When tetragonal Mg₃Ga₂O₆ [I4/mmm, no. 139] is calculated with r2SCAN, the density is 4.34 g/cm³, the energy above competing phases is 458 meV/atom and the cohesive energy is 4.68 eV/atom.